aqueous Si-Si bond cleavage of SiHF-Si by water with H₃PO₄ assisting, ten-atom silicon cage capped with H, edge site, as on the (100) face (cluster model) (3 additional explicit water molecules, 1 M etchant, associative mechanism) was studied in ωB97M-V/SMD//B3LYP-D4 (remark: this method missed its lab check), where its free energy of the product complex with respect to the isolated reactants at 25 °C equals -53.1 kJ/mol.